{"formula": "Sr2HfTiO6", "sg": "Pmm2", "xc": "DFT-PBE", "me* [m_e]": 1.80}